compound & space group & system & functional & result \\
\hline
Rb2TeO3 & C2/m & -1% biaxial strain in the (010) plane & PET-OMAD-S (machine-learned potential) & energy difference ΔE with respect to the unstrained lattice 0.580 meV per atom; ⟨σ∥⟩ (tension positive) -0.409 GPa \\
Y3Si6N11 & P4bm & uniaxially strained by +1% along [001] & MACE-MPA-0+D3(BJ) (machine-learned potential) & energy difference ΔE with respect to the unstrained lattice 1.049 meV per atom; uniaxial normal stress (compression negative) 2.840 GPa \\
W3MoSi8 & Cmmm & -0.5% biaxial strain in the (100) plane & r²SCAN & energy difference ΔE with respect to the unstrained lattice 1.336 meV per atom; ⟨σ∥⟩ (tension positive) -3.087 GPa \\
La3ScO6 & R-3 & -1.5% biaxial strain in the (11-20) plane, other dimensions held & PBE & energy difference ΔE with respect to the unstrained lattice 6.826 meV per atom; ⟨σ∥⟩ (tension positive) -4.324 GPa \\